I4/m Ti4O5(100)/P-3m1 BaMg2P2(10-11) interface by r2SCAN+rVV10 => shortest nearest-neighbor distance across the interface 2.01 Å, interface dipole (ID) 0.577 eV
P63/mmc Mg(0001)/Pm-3m CsCl(110) interface by r2SCAN+rVV10 => shortest nearest-neighbor distance across the interface 2.58 Å
P6/mmm ZrB2(10-11) on P2/c ScNbO4(010) by r2SCAN+rVV10 => shortest nearest-neighbor distance across the interface 1.45 Å, interface dipole (ID) 0.207 eV
P4/nmm ZrS(001)/Fm-3m BaS(100) interface by r2SCAN+rVV10 => shortest nearest-neighbor distance across the interface 2.86 Å, interface dipole (ID) 0.735 eV
Fm-3m KF(100) on I-42d SiO2(100) by r2SCAN+rVV10 => shortest nearest-neighbor distance across the interface 1.61 Å
Cmcm ZrSi2(021) on P21/c Ba2Bi2O5(10-1) by r2SCAN+rVV10 => shortest nearest-neighbor distance across the interface 1.62 Å, interface dipole (ID) 2.34 eV
Fm-3m Pd(100)/Cmc21 K2Se3(110) interface, lattice match 3 by r2SCAN+rVV10 => shortest nearest-neighbor distance across the interface 2.39 Å, interface dipole (ID) 1.08 eV
Cmcm ZrSi2(010) on Fm-3m SrO(100) by r2SCAN+rVV10 => shortest nearest-neighbor distance across the interface 2.26 Å, interface dipole (ID) 2.72 eV
Cmcm NiB(010)/P63mc CdS(10-10) interface by r2SCAN+rVV10 => shortest nearest-neighbor distance across the interface 2.31 Å, interface dipole (ID) 0.0245 eV
Imm2 Cu2GeTe3(010)/P31c Ge3N4(10-10) interface by r2SCAN+rVV10 => shortest nearest-neighbor distance across the interface 2.03 Å, interface dipole (ID) -0.109 eV
Pm-3m Ba3SnO(100)/P42/mnm GeO2(100) interface by r2SCAN+rVV10 => shortest nearest-neighbor distance across the interface 2.54 Å, interface dipole (ID) -2.67 eV
Pm-3m PrB6(111)/Pnma GeSe(100) interface by r2SCAN+rVV10 => shortest nearest-neighbor distance across the interface 2.30 Å, interface dipole (ID) -0.244 eV